optB88-vdW predicts that ordered Ga0.5Al0.5Sb(110) surface (space group Pca21) (10.6 Å film) has an electron affinity (EA) of 4.09 eV.

HSE06 predicts that Ga5Al3P2As6 (space group Pm) has a computed max. energy gap near E_F of 1.889 eV and a computed energy gap between occupied and unoccupied states of 1.889 eV.

r2SCAN predicts that Au (space group C2/m) (remark: doubtful) has a D(E) averaged from about 0.4 eV below to about 0.4 eV above E_F of 0.236 states/eV per atom.

optPBE-vdW gives a hafnium-for-titanium substitution in intermetallic TiW6 (space group R-3m) (1 in 4) a D(E) averaged from about 0.4 eV below to about 0.4 eV above E_F of 0.467 states/eV per atom.

r2SCAN predicts that ordered Mg0.25Zn0.75Se0.25Te0.75(010) surface (space group Cm) (4.3 Å film) has a VBM depth below vacuum of 6.01 eV.

PBEsol gives intermetallic Ru4IrRhCo8 (space group Pm) a mean atomic volume of 11.9 Å³ per atom.

HSE06 predicts that a film with its surfaces parallel to the (11-20) planes of ordered Mg0.25Cd0.5Hg0.25Te (about 9 Å thick) has a computed bandgap of 2.12 eV.

PBEsol gives a neutral copper antisite on the platinum site (next to 11 Cu and 1 Pt) in intermetallic Pt3Cu8 (space group C2/m) (33-atom cell) a D(E) averaged from about 0.4 eV below to about 0.4 eV above E_F of 0.354 states/eV per atom.

r2SCAN predicts that a europium-for-strontium substitution in ordered Sr0.5Ca0.5N2 (space group C2) (1 in 4) (remark: doubtful: the cells may be in different spin or electronic states, so their differences needn't come from the stated change) has a D(E) averaged from about 0.4 eV below to about 0.4 eV above E_F of 0.295 states/eV per atom.

MACE-MPA-0 (machine-learned potential) gives intermetallic AuAgIn(110) surface (space group I4mm) (12.6 Å film) an E_surf of 0.42 J/m².

HSE06 predicts that a (001) slab of sodium copper zirconium telluride (NaCuZrTe3) (space group Pnma) (5.4 Å film) has a mean nearest-neighbor separation of 2.749 Å, a z_max − z_min of the slab's atomic positions of 4.318 Å and a shortest interatomic distance of 2.571 Å.

BEEF-vdW gives a (100) slab of iron titanium silicide (FeTi2Si2) (space group P4/mbm) (12.0 Å film) a D(E) averaged from about 0.2 eV below to about 0.2 eV above E_F of 0.751 states/eV per atom, a spin polarisation in the vicinity of the Fermi level of -6.50 % and a highest spin magnetic moment among all atomic sites of 2.013 μB.